Computed values

With RPBE, we obtain for beta-SrSi2 in I4_1/amd, tetragonal (ε_biax = +1.5% in the (110) plane) a density of states within about 0.2 eV of the Fermi level of 0.337 states/eV per atom, an energy relative to the unstrained cell of 4.004 meV/atom and a mean in-plane stress, positive in tension of 1.694 GPa.
With DFT (PBE), we obtain for an ultrathin sheet of MoReSe4 (uniaxially strained in-plane by +0.8%, normal to a shortest lattice vector) a density of states within about 0.2 eV of the Fermi level of 0.474 states/eV per atom, an energy relative to the unstrained cell of 0.376 meV/atom and a uniaxial stress, positive in tension of 0.626 N/m.
With DFT (PBEsol), we obtain for AgAuSn in I4/mmm (+1.5% uniaxial strain along [110]) a density of states within about 0.2 eV of the Fermi level of 0.349 states/eV per atom and a uniaxial stress, positive in tension of 1.573 GPa.
With PW91, we obtain for FeNi in P4/mmm, tetragonal (at the lattice parameters of FePt) a density of states within about 0.2 eV of the Fermi level of 0.844 states/eV per atom, a mean Fermi velocity of 4.003 10⁵ m/s, a spin polarisation near the Fermi level of -59.66 % and a largest spin moment on one atom of 2.895 μB. Measurements on unstrained Fe0.5Ni0.5 (alloy, Fm-3m) find an ordered moment of 2.54 μB (single crystal, for Fe, 300 K, disordered, neutron scattering).
With RPBE, we obtain for ZrMoN2 in P4/mmm a density of states within about 0.2 eV of the Fermi level of 0.666 states/eV per atom and a mean Fermi velocity of 4.779 10⁵ m/s.
With DFT (PBE), we obtain for PtNiSi2 in Pmn21 (-0.8% biaxial strain in the (100) plane) a density of states within about 0.2 eV of the Fermi level of 0.285 states/eV per atom, an energy relative to the unstrained cell of 1.065 meV/atom and a mean in-plane stress, positive in tension of -1.543 GPa.
With revPBE, we obtain for HfTiAg in I4mm, tetragonal a density of states within about 0.2 eV of the Fermi level of 0.491 states/eV per atom and a mean Fermi velocity of 4.062 10⁵ m/s.
Calculations on RuAg in R-3m, rhombohedral with DFT (PBE) (remark: doubtful) yield a density of states within about 0.2 eV of the Fermi level of 1.198 states/eV per atom.